| Compound | Symmetry | Functional | Result |
|---|---|---|---|
| K₂Zn(NH₂)₄ | P2₁/c, #14 | r²SCAN | first-neighbor distance r(N–H) 1.02 Å; first-neighbor distance r(Zn–N) 2.03 Å; first-neighbor distance r(K–N) 2.78 Å |
| Mg₂Au₂In | P4/mbm, #127 | r²SCAN | free-carrier plasma energy without interband screening 6.89 eV; unscreened plasma energy (minimum over polarisation directions) 6.73 eV; ħω of the lowest plasmon 9.81 eV; quasi-static Q_LSPR (−ε_1/ε_2) at 633 nm 1.9; absorptance averaged over the solar spectrum in the opaque limit 15 %; luminous transmittance T_lum for a 10 nm thin film 23 % |